Calculated properties

A Cl atom (bonded to Sn, and to Hf of the surface; Cl-Sn 2.37 Å, Cl-surface Hf 2.92 Å) of intact adsorbed SnCl4 on HfO2(-111) (monoclinic, hydroxylated, 2.3 terminal OH nm⁻² + 2.3 bridging OH nm⁻²) (coverage 0.76 per nm²) was studied in HSE06 ΔSCF on r2SCAN+rVV10 geometries (remark: not checked against measurements; a bond of the surface opens), where its ΔBE(Cl 2p3/2) vs. Cl bonded to Sn in SnCl4(g) equals -1.58 eV.

Within r2SCAN with HSE06 band edges, Ni on Ga's site in GaAl3P4 (P-43m) (an ordered alloy) (remark: such peaks were too low in GaN; this method missed its lab check on levels) is found to have a luminescence band maximum for radiative capture of an electron by the defect with charge 0 of 1.04 eV.

An O atom (bonded to 3 Ga at 1.81 to 1.97 Å) in amorphous oxide with a metal composition of In:Ga:Zn = 1:4:1 (defect-free, quenched sample 3) was studied in r2SCAN meta-GGA (remark: such values missed their lab check; a learned potential made the glass), where its NQCC C_Q for ¹⁷O equals 3.63 MHz and its EFG asymmetry parameter η equals 0.12.

Within r2SCAN+rVV10, a short-circuited capacitor of tetragonal P4mm KNbO3(001) with Ir-terminated IrAl(001) electrodes (16 cation planes thick, ending in NbO2 below and KO above, CsCl-type IrAl strained to fit the film, abrupt single-domain model, polarized toward the top interface, at the interface that the polarization points toward) (remark: not checked against measurements; the electrode is strained by up to 6.1%) is found to have a number of contacts per unit area between film O and electrode Ir atoms of 6.3 per nm², a shortest O(film)–Ir(electrode) distance of 2.18 Å, a mean separation of film O and electrode Ir atoms in contact across the interface of 2.18 Å, a number of contacts per unit area between film K and electrode Ir atoms of 31.7 per nm², a shortest K(film)–Ir(electrode) distance of 2.67 Å and a mean separation of film K and electrode Ir atoms in contact across the interface of 3.51 Å.